According to LDA, an iodine-for-tellurium substitution (ITe) (next to 3 Sn) in HfSnSe2Te2 (P3m1, no. 156) (1 out of 8) (remark: doubtful: it includes the strain energy of another functional's geometry) has a ΔE_sub of -1.19 eV.